Calculated properties

Au4InSb3 in #8 was studied in PET-OMat-S (machine-learned potential), where its average volume per atom equals 22.9 A^3/atom.

Within HSE06 hybrid DFT, Hf6AlInP2 in #38 is found to have an average volume per atom of 20.3 A^3/atom.

KGeNO in Pca21 was studied in PET-OMat-S (machine-learned potential), where its average volume per atom equals 15.7 A^3/atom.

Within DFT (PBEsol), TiAuAl in I4mm is found to have an average volume per atom of 15.9 A^3/atom.